Calculated properties

At the PBEsol level, HfTiSi(001) surface (Cmcm, #63) (6.4 Å film) shows an E$_{surf}$ of 1.66 J/m^2. According to PBEsol, RuIr(10$\bar{1}$1) surface (P$\bar{3}$m1, #164) (9.1 Å film) has an E$_{surf}$ of 3.72 J/m^2. At the vdW-DF-cx level, the (010) surface of VNbS4 (Cmmm) (12.4 Å film) (remark: doubtful: it includes the strain energy of another functional's geometry) shows an E$_{surf}$ of 0.59 J/m^2. At the r²SCAN+D3(BJ)-ATM level, In$_2$Ga$_2$AlAs$_5$(11$\bar{2}$0) surface (R3m, #160) (8.2 Å film) (remark: doubtful: it includes the strain energy of another functional's geometry) shows an E$_{surf}$ of 0.72 J/m^2. According to AM05, In$_2$GaSb$_3$(11$\bar{2}$0) surface (P3m1, #156) (9.0 Å film) (remark: doubtful: it includes the strain energy of another functional's geometry) has an E$_{surf}$ of 0.40 J/m^2. According to SevenNet-0 (machine-learned potential), α-ThSi2-type strontium disilicide(110) surface (4.7 Å film) has an E$_{surf}$ of 0.53 J/m^2. According to PBE, corundum-type titanium(III) oxide(0001) surface (4.6 Å film) (remark: doubtful: it includes the strain energy of another functional's geometry) has an E$_{surf}$ of 1.10 J/m^2. According to r2SCAN, the (11-20) surface of ZrTiC2 (R-3m) (4.8 Å film) (remark: doubtful: it includes the strain energy of another functional's geometry) has an E$_{surf}$ of 3.59 J/m^2. At the PBEsol level, ε-Cu$_3$Sn(100) surface (Pmmn, #59) (8.5 Å film) shows an E$_{surf}$ of 1.07 J/m^2. According to PBE, the (110) surface of rock-salt InN (Fm-3m) (6.6 Å film) has an E$_{surf}$ of 1.32 J/m^2. According to PET-OMAD-S (machine-learned potential), SnPb$_2$S$_3$(100) surface (Immm, #71) (8.3 Å film) has an E$_{surf}$ of 0.31 J/m^2. At the CHGNet 0.3.0 (machine-learned potential) level, ordered Sc$_{0.75}$Al$_{0.25}$N(010) surface (C2/m, #12) (7.7 Å film) shows an E$_{surf}$ of 1.49 J/m^2. At the PET-OMAD-S (machine-learned potential) level, ordered Mg$_{0.5}$Zn$_{0.5}$Se(11$\bar{2}$0) surface (R3m, #160) (12.2 Å film) shows an E$_{surf}$ of 0.41 J/m^2. When TiO2 (rutile, P42/mnm) is measured, the mean surface energy is 2.2 J/m² (surface enthalpy). At the Buckingham (force field) level, a (110) slab of titanium dioxide(B) (10.6 Å film) shows an E$_{surf}$ of 1.15 J/m^2. Measurements on SiO2 (phase not stated) find a mean surface energy of 0.287 J/m². According to r2SCAN, the (110) surface of orthorhombic tridymite (SiO2) (C2221) (4.4 Å film) (remark: doubtful: it includes the strain energy of another functional's geometry) has an E$_{surf}$ of 0.66 J/m^2. At the RPBE level, rutile molybdenum dioxide(001) surface (7.9 Å film) (remark: doubtful: it includes the strain energy of another functional's geometry) shows an E$_{surf}$ of 0.95 J/m^2.